DFT results

Calculations on triclinic SbAsN2O2 (No. 1) with r²SCAN yield a θD^el of 260.8 K.
With PET-OMAD-S (machine-learned potential), we obtain for orthorhombic TaAg6Pt2 (No. 71) a θD^el of 236.3 K.
With GGA-PBEsol, we obtain for Sr3Cu2O5 (Immm) a θD^el of 459.0 K.
With GGA-PBEsol, we obtain for orthorhombic IrNi5Zn6 (No. 65) a θD^el of 318.7 K.
With MACE-MPA-0 (machine-learned potential), we obtain for La2Ru2Ga (C2/c) a θD^el of 193.0 K.
With GGA-PBEsol, we obtain for orthorhombic CaMg5Pt6 (No. 65) a θD^el of 294.2 K.
Calculations on rhombohedral Na2Sc2TiSn3O12 (No. 146) with MACE-MPA-0 (machine-learned potential) yield a θD^el of 542.5 K.
Calculations on Pt2NiCu3 (C2/m) with GGA-PBEsol yield a θD^el of 344.1 K.
With GGA-PBEsol, we obtain for monoclinic Mg2PtAg3O6 (No. 12) a θD^el of 333.9 K.
Calculations on tetragonal Pd3Cu2 (No. 139) with r²SCAN yield a θD^el of 302.5 K.
Calculations on tetragonal ordered Ba0.5Sr0.25Ca0.25TiO3 (No. 107) with rigid-ion Morse (force field) (remark: doubtful) yield a θD^el of 592.1 K.
With r²SCAN, we obtain for orthorhombic Sn (No. 63) a θD^el of 194.9 K. Measurements on Sn (phase not stated) find a Debye temperature of 200 K (low-temperature limit).
Calculations on tetragonal WIr2Al (No. 123) with GGA-PBEsol yield a θD^el of 433.1 K.
With GGA-PBEsol, we obtain for orthorhombic MgP2 (No. 33) a θD^el of 377.2 K.
With GGA-PBEsol, we obtain for Zr2InAl (I4/mmm) a θD^el of 341.6 K.
Calculations on orthorhombic Ca6Pt5Ag (No. 65) with GGA-PBEsol yield a θD^el of 232.7 K.
With GGA-PBEsol, we obtain for monoclinic Ag7Sn3 (No. 12) a θD^el of 173.2 K.
With GGA-PBEsol, we obtain for Mg2Cd3STe4 (R3m) a θD^el of 176.9 K.
Calculations on CoPd7Pt (Imm2) with EAM (force field) yield a θD^el of 300.7 K.
Calculations on trigonal Pb3P2Se6 (No. 147) with GGA-PBEsol yield a θD^el of 145.0 K.
With PET-OMat-S (machine-learned potential), we obtain for orthorhombic Y4BSe2S (No. 65) a θD^el of 362.1 K.
Calculations on monoclinic TiAg2Cu3Al4 (No. 8) with GGA-PBEsol yield a θD^el of 293.8 K.
With r²SCAN, we obtain for orthorhombic CoPTe (No. 61) a θD^el of 477.3 K.
Calculations on Ti2VC2 (C2/m) with GGA-PBEsol yield a θD^el of 724.0 K.